Q: What does binary-encounter-Bethe (BEB) theory on G0W0 levels//ωB97X-D3(BJ) give for gaseous SnMe(NH2) (name: amido(methyl)tin) (remark: not checked against measurements)?
A: The electron-impact ionisation rate coefficient for Maxwellian electrons at kT = 2 eV is 6.8e-16 m³/s, the electron-impact ionisation rate coefficient for Maxwellian electrons at kT = 3 eV is 4.2e-15 m³/s, the electron-impact ionisation rate coefficient for Maxwellian electrons at kT = 5 eV is 2.2e-14 m³/s and the electron-impact ionisation rate coefficient for Maxwellian electrons at kT = 10 eV is 9.3e-14 m³/s.